Computed values

compound, space group, system, theory, remark, surface energy [J/m2], experiment
L10 NiFe (110), -, 8.9 Å film, EAM (force field), -, 1.70, -
orthorhombic Ti2ZnSi (110), #47, 8.9 Å film, DFT-LDA, doubtful: it includes the strain energy of another functional's geometry, 1.99, -
orthorhombic ordered TiGa0.5Al0.5 (110), #47, 9.3 Å film, r2SCAN meta-GGA, doubtful: it includes the strain energy of another functional's geometry, 1.79, -
orthorhombic ordered PtGe0.5Si0.5 (100), #31, 3.6 Å film, PET-OMAD-S (machine-learned potential), -, 1.16, -
zinc-blende InP, F-43m, "(110) surface, 6.3 Å film", PBE+D3(BJ), doubtful: it includes the strain energy of another functional's geometry, 0.83, "surface energy 0.86 J/m² (single crystal, (110) face, indentation bend fracture)"
PdSi, Pmmn, "(001) surface, 5.0 Å film", r²SCAN+rVV10, doubtful: it includes the strain energy of another functional's geometry, 1.39, -
tetragonal MgAg3 (100), #139, 8.1 Å film, EAM (force field), -, 0.80, -
Cu2O, Pn-3m, "(111) surface, 4.9 Å film", r2SCAN meta-GGA, doubtful: it includes the strain energy of another functional's geometry, 0.96, -
karrooite (magnesium dititanate), -, "(001) slab, 15.2 Å film", GGA-PBEsol, doubtful: it includes the strain energy of another functional's geometry, 1.29, -
NiAs-type chromium monoantimonide (10-10), -, 3.4 Å film, PET-OMat-S (machine-learned potential), -, 0.86, -
ZrGeO4, I-4m2, "(100) surface, 5.7 Å film", MACE-MPA-0+D3(BJ) (machine-learned potential), -, 0.94, -
fluorite-type PtIn2 (110), -, 4.5 Å film, GGA-PBEsol, -, 0.98, -
BiVO4, P4/nbm, "(100) surface, 8.4 Å film", r²SCAN+rVV10, -, 0.50, -
NiAs-type titanium monosulphide (10-10), -, 8.3 Å film, r2SCAN meta-GGA, -, 1.20, -
c-boron monoarsenide (110), -, 5.1 Å film, GGA-PBE, -, 1.49, -
rhombohedral ordered Hf0.5Zr0.5C (11-20), #166, 9.9 Å film, GGA-PBE, -, 3.39, -
titanium(IV) oxide-II (001), #60, 7.4 Å film, SCAN, doubtful: it includes the strain energy of another functional's geometry, 1.49, "TiO2 (rutile, P42/mnm): mean surface energy 2.2 J/m² (anhydrous surface)"
hexagonal dihafnium sulfide (Hf2S), #194, "(10-10) slab, 11.7 Å film", SevenNet-0 (machine-learned potential), -, 1.51, -
monoclinic GeSn2N4 (010), #11, 6.6 Å film, GGA-PBEsol, -, 1.64, -
tetragonal SrCaSbI (110), #123, 9.9 Å film, WC, doubtful: it includes the strain energy of another functional's geometry, 0.28, -
orthorhombic ordered Ge0.5Si0.5O2 (110), #20, 15.0 Å film, MACE-MPA-0 (machine-learned potential), -, 0.92, -
titanium(III) nitride (TiN), -, "(001) slab, 16.8 Å film", vdW-DF, doubtful: it includes the strain energy of another functional's geometry, 1.26, -
delta-tungsten mononitride (11-20), -, 8.6 Å film, PET-OMAD-S (machine-learned potential), -, 1.88, -
tetragonal Ca4ZnO5 (110), #87, 10.6 Å film, PET-MAD-S 1.6 (machine-learned potential), -, 1.27, -
orthorhombic W5Mo (010), #65, 9.0 Å film, DFT-LDA, doubtful: it includes the strain energy of another functional's geometry, 3.73, -
tetragonal indium monobismuthide (InBi), #129, "(100) slab, 9.9 Å film", WC, doubtful: it includes the strain energy of another functional's geometry, 0.48, -
Ni3Bi4, C2/m, "(001) surface, 16.3 Å film", GGA-PBEsol, -, 0.38, -
trigonal ordered Cd0.5Hg0.5Te (11-20), #156, 6.9 Å film, PET-OMat-S (machine-learned potential), -, 0.13, -
orthorhombic TaWGe4 (100), #65, 9.4 Å film, WC, doubtful: it includes the strain energy of another functional's geometry, 2.00, -
rhombohedral TiBi2AlO6 (11-20), #148, 8.3 Å film, r2SCAN meta-GGA, -, 0.78, -
zinc-blende aluminium nitride (110), -, 9.3 Å film, DFT-LDA, doubtful: it includes the strain energy of another functional's geometry, 2.62, -
tetragonal ordered Ga0.5Al0.5N (110), #123, 14.5 Å film, DFT-LDA, doubtful: it includes the strain energy of another functional's geometry, 1.55, -